First-principles data

Q: What does r2SCAN give for polar orthorhombic (Pca21) Hf0.5Zr0.5O2 with Sc on 6.25% of the cation sites and compensating vacancies on 1.56% of the O sites ((111) film at 0% biaxial strain, one quasi-random Hf15Zr15Sc2O63 cell, single domain, axis 1 the long one and 3 along the polarization as counted from fluorite) (remark: not checked against measurements)?
A: The d33,f along the film normal is -1.64 pm/V.

Task: estimate the r2SCAN+rVV10 result for a vacuum-separated Hf₀.₅Zr₀.₅O₂ (010) slab containing 8 cation layers and constructed from the monoclinic structure (space group P21/c) (interleaved Hf and Zr atomic planes, adsorbate-free) (remark: not checked against measurements; the k-mesh can miss a band edge).
Answer: electron affinity χ referenced to the bulk CBM on the side with the higher vacuum level 3.90 eV and electron affinity from the bulk CBM at the surface with the lower vacuum level 3.87 eV

Task: estimate the ωB97M-V//ωB97X-D3(BJ) result for gaseous NiF3 (name: nickel trifluoride) (remark: not a one-electron transition, so may not be a spectrum's first strong band).
Answer: Ni 3d weight in the hole orbital created by vertical ionization 51 %, F 2p weight in the hole orbital created by vertical ionization 49 % and r_rms of the orbital vacated on vertical ionisation 1.3 angstrom

Task: estimate the LAK + Boltzmann transport with a constant relaxation time result for Pt₂CuAl (P4/mmm, No. 123) (DFT-r2SCAN optimised crystal structure) (remark: the same calculation in r2SCAN missed its lab check on Hall coefficients for a constant mean free path).
Answer: normal Hall coefficient at 295 K (low field along a, negative for n-type conduction) 3.27 ×10⁻¹⁰ m³/C, low-field ordinary Hall coefficient RH at 295 K for B ∥ c 9.69 ×10⁻¹⁰ m³/C and ordinary Hall coefficient R0 in the weak-field limit at 295 K, averaged over directions (negative for electron-like carriers) 5.41 ×10⁻¹⁰ m³/C